First-principles data

- LaRuMnSi2 (F222): DFT (r2SCAN) energy of formation -0.75 eV/atom
- BaSb3 (P21/c): revTPSS computed band gap 0.39 eV
- Ag2CdSnSe4 (Ama2): hybrid DFT (HSE06) computed band gap 0.00 eV
- MnFe11Ir4 (Pm-3m), +1.6% biaxial strain in the (001) plane: DFT-PBEsol volume 12.4 Å³/atom
- MgPd3 (Pmmn), pressurized to 12 GPa: PET-OMat-S (machine-learned potential) volume 14.5 Å³/atom
- CuZnGaSe3 (Cm), ordered, space group Cm, 57% unlike pairs: BEEF-vdW (remark: doubtful: it includes the strain energy of another functional's geometry) energy relative to the Cm order with 71% unlike pairs 25.20 meV/atom
- K2CaSnO4 (P2/m): WC computed band gap 2.02 eV
- C26H10N4Se4 (P-1): r2SCAN+D3(BJ) (remark: doubtful) mean electron mass 1.53 m_e